Simulation summary

chalcopyrite-type CuN2P, +2.4% biaxial strain in the (001) plane by r2SCAN+D3(BJ) → median energy of the optical transitions 8.320 eV
Cu2HgSiS4 (I-42m) by DFT-PBEsol → median energy of the optical transitions 4.117 eV
beta-molybdenum disilicide by DFT-r2SCAN → median energy of the optical transitions 3.285 eV
monoclinic ordered SnSe0.5Te0.5 (Cm, monoclinic) by HSE06+BSE → median energy of the optical transitions 2.450 eV
RuAl2 (I4/mmm) by TASK (remark: doubtful: so small a gap may close between the k-points) → median energy of the optical transitions 3.671 eV
AuCl3 (P21/c), +1.5% biaxial strain in the (001) plane by r2SCAN+D3(BJ) → median energy of the optical transitions 4.592 eV
orthorhombic ytterbium(II) iodide (Pnnm, orthorhombic) by MS2 (remark: 4f levels left out) → median energy of the optical transitions 7.191 eV
tetragonal LiNaRaSe4Sn (I-4, tetragonal), -2.4% biaxial strain in the (001) plane by DFT-PBEsol → median energy of the optical transitions 5.041 eV, energy relative to the unstrained cell 7.086 meV/atom, mean in-plane stress, positive in tension -1.656 GPa
orthorhombic Cd3PbS3Se (Amm2, orthorhombic) by HSE06+BSE → median energy of the optical transitions 4.709 eV
α-magnesium sesquicarbide by r2SCAN+rVV10 → median energy of the optical transitions 5.110 eV
monoclinic O8PbSn3 (Pm, monoclinic) by revTPSS → median energy of the optical transitions 6.077 eV
PbFCl-type bismuth oxybromide, -4.5% biaxial strain in the (001) plane by rev-vdW-DF2 → median energy of the optical transitions 5.482 eV, energy relative to the unstrained cell 40.96 meV/atom, mean in-plane stress, positive in tension -7.034 GPa